Calculated properties

At the r²SCAN level, interstitial C next to interstitial O in diamond cubic Si (Fd-3m) (charge 0, Cs symmetry, local vibrational mode: the 4th highest of 5, mostly of atoms other than the defect's C and O) shows a Δω_harm (¹⁶O → ¹⁸O at the defect O) of -2.6 1/cm and a change in harmonic wavenumber when one silicon-28 atom 1.78 Å from the defect's carbon is replaced by silicon-30 of -9.6 1/cm.